Fe on Mo's site beside a vacancy of Te in free-standing monolayer 2H-MoTe2; HSE06 (remark: such sites, shapes and spins missed their lab check); nearest-neighbor distance of the Fe atom (to Te) in the +1 charge state 2.59 Å; Bader charge of the Fe atom in charge state +1 0.48 e; nearest-neighbor distance of the Fe atom (to Te) in the 0 charge state 2.58 Å; Bader charge of the Fe atom in charge state 0 0.48 e; nearest-neighbor distance of the Fe atom (to Te) in the -1 charge state 2.56 Å; Bader charge of the Fe atom in charge state -1 0.50 e